First-principles data

formula	symmetry	system	functional	energy difference ΔE with respect to the unstrained lattice [meV per atom]	mean in-plane normal stress in the tension-positive convention [GPa]
beta-tridymite SiO2	P63/mmc	+1.2% biaxial strain in the (0001) plane	non-SCC DFTB (tight binding)	4.269	3.492
ScBi2FeO6	R3	+1% biaxial strain in the (0001) plane	SevenNet-0 (machine-learned potential)	1.886	2.215
Ag₃GeLa₃Si₂	#174	+1% biaxial strain in (0001), no Poisson relaxation	r²SCAN	2.119	1.542
CuGaSeTe	#24	biaxially strained by +1% in the (001) plane	revPBE	0.992	0.643